| Compound | Symmetry | Functional | Remark | Result |
|---|---|---|---|---|
| Ag2 Mg1 Sn1 Te4 | I-4, no. 82 | HSE06+SOC | - | undoped thermopower S at 600 K with relaxation time inversely proportional to the DOS -683 μV K⁻¹; undoped thermopower S at 900 K with relaxation time inversely proportional to the DOS -419 μV K⁻¹ |
| In1 Rb1 Te2 | I4/mcm, no. 140 | HSE06+SOC | - | undoped thermopower S at 900 K with relaxation time inversely proportional to the DOS -831 μV K⁻¹ |
| Ag2 Cd1 Ge1 Se2 Te2 | C2, no. 5 | HSE06+SOC | - | undoped thermopower S at 600 K with relaxation time inversely proportional to the DOS -568 μV K⁻¹; undoped thermopower S at 900 K with relaxation time inversely proportional to the DOS -373 μV K⁻¹ |
| SrSn3Se4 | Pm | HSE06+SOC | - | undoped thermopower S at 600 K with relaxation time inversely proportional to the DOS 193 μV K⁻¹; undoped thermopower S at 900 K with relaxation time inversely proportional to the DOS 179 μV K⁻¹ |
| B4 Mg1 Os3 | Cmcm, no. 63 | HSE06+SOC | - | undoped thermopower S at room temperature with relaxation time inversely proportional to the DOS -6 μV K⁻¹; undoped thermopower S at 600 K with relaxation time inversely proportional to the DOS -9 μV K⁻¹; undoped thermopower S at 900 K with relaxation time inversely proportional to the DOS -10 μV K⁻¹ |
| Cu1 F1 Sr1 Te1 | P4/nmm, no. 129 | r2SCAN+SOC | - | undoped thermopower S at 900 K with relaxation time inversely proportional to the DOS -823 μV K⁻¹ |
| Ge2 Rh2 Sr1 | I4/mmm, no. 139 | r2SCAN+SOC | The undoped crystal's own electrons and holes change the coefficient by 10 μV/K or more up to 10²¹ per cm³ at 300 K, up to 10²¹ at 600 K and up to 10²¹ at 900 K, and the second set's often at heavier doping and lower temperature too. Those values, of which some even have their sign reversed, hang on the overlap, and on giving electrons and holes the same relaxation time | undoped thermopower S at room temperature with relaxation time inversely proportional to the DOS 3 μV K⁻¹; undoped thermopower S at 600 K with relaxation time inversely proportional to the DOS 8 μV K⁻¹; undoped thermopower S at 900 K with relaxation time inversely proportional to the DOS 12 μV K⁻¹ |
| Cd1 Sb2 | I4122, no. 98 | HSE06+SOC | - | undoped thermopower S at room temperature with relaxation time inversely proportional to the DOS -409 μV K⁻¹; undoped thermopower S at 600 K with relaxation time inversely proportional to the DOS -306 μV K⁻¹; undoped thermopower S at 900 K with relaxation time inversely proportional to the DOS -222 μV K⁻¹ |
| Ag1 As2 | P21/c, no. 14 | r2SCAN+SOC | The undoped crystal's own electrons and holes change the coefficient by 10 μV/K or more up to 10¹⁸ per cm³ at 600 K and up to 10¹⁹ at 900 K, and the second set's often at heavier doping and lower temperature too. Those values, of which some even have their sign reversed, hang on the gap, and on giving electrons and holes the same relaxation time. r2SCAN usually makes a gap too narrow. HSE06 gives these bands a gap of 0.95 eV | undoped thermopower S at room temperature with relaxation time inversely proportional to the DOS -159 μV K⁻¹; undoped thermopower S at 600 K with relaxation time inversely proportional to the DOS -94 μV K⁻¹; undoped thermopower S at 900 K with relaxation time inversely proportional to the DOS -92 μV K⁻¹ |
| Sc2Te3 | P21/m | r2SCAN+SOC | The undoped crystal's own electrons and holes change the coefficient by 10 μV/K or more up to 10¹⁸ per cm³ at 300 K, up to 10¹⁹ at 600 K and up to 10²⁰ at 900 K, and the second set's often at heavier doping and lower temperature too. Those values hang on the gap, and on giving electrons and holes the same relaxation time. r2SCAN usually makes a gap too narrow. HSE06 gives these bands a gap of 0.56 eV | undoped thermopower S at room temperature with relaxation time inversely proportional to the DOS 343 μV K⁻¹; undoped thermopower S at 600 K with relaxation time inversely proportional to the DOS 196 μV K⁻¹; undoped thermopower S at 900 K with relaxation time inversely proportional to the DOS 155 μV K⁻¹ |
| Ag1 In1 Mg1 Se3 | Cm, no. 8 | HSE06+SOC | - | undoped thermopower S at 900 K with relaxation time inversely proportional to the DOS -652 μV K⁻¹ |
| Sr3Co(CN)3 | P63/m | HSE06+SOC | - | undoped thermopower S at 900 K with relaxation time inversely proportional to the DOS -920 μV K⁻¹ |